Computed values

[r2SCAN] CsIrPtSiAs in C2221: magnetic moment per atom = 0.0 Bohr magnetons per atom
[r2SCAN] rhombohedral Fe5Al8 in R-3m, no. 166: magnetic moment per atom = 0.0 Bohr magnetons per atom
[r2SCAN+rVV10] Mg3GeTe in Pmm2: magnetic moment per atom = 0.0 Bohr magnetons per atom
[r2SCAN+rVV10] orthorhombic Cs2Ge2SiO7 in Pmn2_1, no. 31: magnetic moment per atom = 0.0 Bohr magnetons per atom
[r2SCAN] monoclinic NaLi2TaO4 in C2/c, no. 15: magnetic moment per atom = 0.0 Bohr magnetons per atom
[r2SCAN+rVV10] triclinic Mg2InAl3Te4Se4 in P1, no. 1: magnetic moment per atom = 0.0 Bohr magnetons per atom
[r2SCANh] tetragonal Ag16BiGa7B8O32 in I-4, no. 82: magnetic moment per atom = 0.0 Bohr magnetons per atom
[optB86b-vdW] Ga3Si4S3 in P-3m1: magnetic moment per atom = 0.0 Bohr magnetons per atom
[r2SCAN] trigonal TiV2C2 in P-3m1, no. 164: magnetic moment per atom = 0.0 Bohr magnetons per atom
[r2SCANh] monoclinic K2W2O7 in P2_1/c, no. 14: magnetic moment per atom = 0.0 Bohr magnetons per atom
[r2SCAN] tetragonal Sc5SiS4 in I4/m, no. 87: magnetic moment per atom = 0.0 Bohr magnetons per atom
[r2SCAN] monoclinic BeZn2Si3As6 in C2, no. 5: magnetic moment per atom = 0.0 Bohr magnetons per atom
[r2SCAN] Rh6Pd2Zn6Te in P-4m2: magnetic moment per atom = 0.0 Bohr magnetons per atom
[r2SCAN+U] triclinic CuMo4O12 in P-1, no. 2: magnetic moment per atom = 0.0 Bohr magnetons per atom
[HSE06] triclinic Mg7RuMo16O56 in P1, no. 1: magnetic moment per atom = 0.0 Bohr magnetons per atom
[r2SCAN] cubic Li3MnAu4Sn4 in P-43m, no. 215: magnetic moment per atom = 0.3 Bohr magnetons per atom
[r2SCAN] monoclinic Cs2Hg3C22 in C2/m, no. 12: magnetic moment per atom = 0.0 Bohr magnetons per atom
[r2SCAN+rVV10] monoclinic Cs3Ti12Al2Sb6 in C2/m, no. 12: magnetic moment per atom = 0.0 Bohr magnetons per atom
[r2SCAN] tetragonal Nb2ReAu in P4/nmm, no. 129: magnetic moment per atom = 0.0 Bohr magnetons per atom
[r2SCAN+rVV10] orthorhombic K6LiMg4AlSb2As4 in C222, no. 21: magnetic moment per atom = 0.0 Bohr magnetons per atom
[r2SCAN] monoclinic BaSi4O9 in C2/m, no. 12: magnetic moment per atom = 0.0 Bohr magnetons per atom
[r2SCAN] rhombohedral BeAl2SiC3 in R3m, no. 160: magnetic moment per atom = 0.0 Bohr magnetons per atom
[r2SCAN] cubic AgTcO3 in F-43m, no. 216: magnetic moment per atom = 0.0 Bohr magnetons per atom
[r2SCAN+rVV10] Li2BiTaO6 in P2221: magnetic moment per atom = 0.0 Bohr magnetons per atom